Calculated properties

DFT (PBEsol) run on Ni1 V1 Zn1 (space group Imm2) finished: formation energy = -0.07 eV per atom
DFT (LDA) run on As1 In5 Sb4 (space group P4/mmm) finished: formation energy = 0.10 eV per atom
DFT (LDA) run on O2 Sr1 Zr1 (space group R3m) (remark: doubtful: it includes the strain energy of another functional's geometry) finished: formation energy = -2.71 eV per atom
DFT (PBE) run on Co1 Fe5 Se6 (space group P3̄m1) finished: formation energy = -0.08 eV per atom